Calculated properties

| Formula | Symmetry | Case | Theory | Mean outward NN displacement Δr around the defect [Å] | Maximum atomic displacement in the host lattice [Å] |
|---|---|---|---|---|---|
| rhombohedral Al$_{2}$Ga$_{2}$In$_{3}$P$_{7}$ | R3m, no. 160 | neutral P monovacancy ($\mathrm{V_{P}}$) (site 5 of 7), 42-atom cell | r2SCAN | -0.126 | 0.724 |